{"compound": "monoclinic zirconium(IV) oxide", "space_group": "P2_1/c", "system": "Ir substitutional on Zr (IrZr), charge +3, spin 2, about C1 symmetry, nucleus: O with 1 Ir at 1.92 Å and 2 Zr at 2.15 to 2.16 Å, 1.92 Å from the atom with the most spin", "method": "r²SCAN on HSE06 geometries", "¹⁷O CQ [MHz]": -4.73, "Voronoi spin population of the atom [electrons]": 0.153}
{"compound": "alpha-aluminum(III) oxide", "system": "defect pair of a La substitutional on Al and a La substitutional on Al (LaAl–LaAl), charge -1, spin 1/2, about C1 symmetry, nucleus: O with 4 Al at 1.87 to 2.04 Å, 3.04 Å from the atom with the most spin", "method": "r²SCAN on HSE06 geometries", "¹⁷O CQ [MHz]": 1.87, "Voronoi spin population of the atom [electrons]": 0.014}